Calculated properties

We ran r²SCAN+rVV10 on a surface Ta atom (bonded to 5 N, and to O of the adsorbate; level with the adsorbate-free surface's top heavy atom) beside intact adsorbed NO on bare cubic TaN(100), distorted (coverage 0.65 per nm²) (remark: the thin slab distorts; the surface is metastable, as it has a lower form; a bond of the surface opens) and found that its shortest bond length Ta-N is 1.98 Å, its longest bond length Ta-N is 2.59 Å and its bond length Ta-O (to the adsorbate) is 1.99 Å.